## stumpflite (PtSb), substitutional Ga impurity at the Pt site, 1 in 16
PET-OMAD-S (machine-learned potential) results
substitution energy: 0.78 eV

## Zr<sub>6</sub>CN<sub>5</sub> (#12), (100) face, 9.7 Å film
LDA results
mean distance to the nearest neighbour: 2.198 Å
distance between the film's outermost nuclei: 7.877 Å
shortest distance between two atoms: 2.152 Å

## ordered Hg<sub>0.4</sub>Zn<sub>0.6</sub>S, thin film exposing the (11-20) face, about 8 Å thick (on the ordered crystal's own axes)
r2SCAN+rVV10 results
electron affinity: 4.28 eV

## TiSiO4 (P21), (001) surface, 4.8 Å film
rSCAN results
ionization energy: 6.56 eV